Calculated properties

Calculations on H$_{2}$O$_{2}$* dissociation to OOH* and H* on the Ir(111) surface with 1.9 preadsorbed EtCp ligands per nm² (1.61 nm² cell) with rev-vdW-DF2 yield a length of the breaking O-H bond in the transition state of 1.36 angstrom, an abs(ν$_{imag}$) at the TS, rigid slab of 1068 cm-1, a total net Bader charge of the adsorbed species in the TS geometry of -0.30 e and an E$_{ZPE}$(TS) − E$_{ZPE}$(IS) of -0.17 eV. Calculations on dmap(ads) + CH$_{3}$CH$_{2}$OH(ads) → Hdmap(ads) + CH$_{3}$CH$_{2}$O(ads) on Cu(111) (Hdmap: 1-dimethylamino-2-propanol, dmap: 1-dimethylamino-2-propoxide) with rev-vdW-DF2 yield a length of the breaking O-H bond in the transition state of 1.35 angstrom, an O···H distance in the TS geometry (bond making) of 1.10 angstrom, an abs(ν$_{imag}$) at the TS, rigid slab of 13 cm-1, a total net Bader charge of the adsorbed species in the TS geometry of -0.56 e and an E$_{ZPE}$(TS) − E$_{ZPE}$(IS) of -0.06 eV.